{"formula": "Sc4RhZn2Ga", "sg": "R-3m", "xc": "r²SCAN", "nearest-neighbour Sc–Rh distance [Å]": 2.79, "nearest-neighbour Sc–Zn distance [Å]": 2.81, "nearest-neighbour Sc–Ga distance [Å]": 2.88}